First-principles data

| crystal | space group | system | theory | remark | result |
|---|---|---|---|---|---|
| Hf2Nb2VC5 | R3m | molybdenum dopant on a vanadium site (Mo_V), 1 out of 4 | r2SCAN | - | unit cell dimension a 3.186 Å; cell length c 38.69 Å; average distance from the impurity site to the 6 nearest atoms 2.205 Å; relative variation of the volume per atom 0.668 % |
| CdZn3Te4 | P1 | neutral antisite zinc on the cadmium sublattice (Zn_Cd), 32-atom supercell, referenced to the pure elements | HSE06 | doubtful: it includes the strain energy of another functional's geometry | formation energy -0.13 eV |
| Zr6AuSn2 | P31m | - | r2SCAN | - | unit cell dimension a 7.933 Å; cell length c 3.708 Å |
| InGa4BP6 | Cm | - | MACE-MPA-0 (machine-learned potential) | - | θD from elastic constants 374.2 K |
| RuCu4Al5 | Cm | - | OFR2 | - | density of electronic states g(E) within roughly 0.4 eV on either side of the Fermi level 0.325 states/eV per atom |
| Sc3Pt2Ga3 | - | thin film exposing the (10-10) face, about 12 Å thick, orientation given in the ordered crystal's axes, with nickel in place of the outermost platinum | HSE06 | - | density of electronic states g(E) within roughly 0.2 eV on either side of the Fermi level 0.520 states/eV per atom |
| Zr4CoAg | P4/mcc | (101) surface, 4.1 Å film | MACE-MPA-0 (machine-learned potential) | - | surface energy γ 1.51 J/m^2 |
| Ti2ZnGe3 | Amm2 | (010) surface, 3.7 Å film | r2SCAN | - | density of electronic states g(E) within roughly 0.2 eV on either side of the Fermi level 0.775 states/eV per atom |
| Zr5AlSb3 | P63/mcm | Hg substituting for Al, 1 in 4 | LDA | doubtful: it includes the strain energy of another functional's geometry | substitutional energy 0.28 eV |
| Sr2AlNbO6 | Fm-3m | Mo substituting for Al, 1 in 4 | PBEsol | - | total spin magnetic moment of the cell 3 Bohr magnetons; largest atomic spin magnetic moment 1.280 Bohr magnetons |
| Pb4S2SeTe(10-10) surface | R-3m | t_film = 3.7 Å | HSE12 | - | conduction band minimum below the vacuum level 3.55 eV |
| Ba2PtSi | Amm2 | germanium dopant on a silicon site (Ge_Si), 1 out of 8 | PET-OMat-S (machine-learned potential) | - | substitutional energy -0.15 eV |
| YIr2O6(11-20) surface | P-31m | t_film = 5.2 Å | MS-B86bl | not the ground state | net spin moment 0.32 Bohr magnetons per atom |
| ZrTiCu(100) surface | P4/nmm | t_film = 6.1 Å | r2SCAN | - | E_vac − EF 3.44 eV |
| Sr2CuO2Br | R-3m | (11-20) surface, 6.0 Å film | PBEsol+U+D3 | doubtful: it includes the strain energy of another functional's geometry | surface energy γ 0.94 J/m^2 |
| Cd2Zn2Se3Te | Cm | arsenic dopant on a selenium site (As_Se) (site 1 of 6), 1 out of 12 | PET-OMat-S (machine-learned potential) | - | substitutional energy 1.52 eV |